Simulation summary

| crystal | symmetry | case | functional | cell volume per atom [Å³/atom] |
|---|---|---|---|---|
| monoclinic NbVNi₆ | C2/m, no. 12 | - | MACE-MPA-0 (machine-learned potential) | 12.0 |
| orthorhombic Ag₃CuAu₈ | C222, no. 21 | - | r²SCAN | 19.7 |
| orthorhombic Al₄P₂AsSb | Pmm2, no. 25 | uniaxial strain ∥ [010]: +2% | SevenNet-l3i5 (machine-learned potential) | 23.8 |
| tetragonal Mn₃Co₂Ni | P4/mmm, no. 123 | - | MEAM (force field) | 11.5 |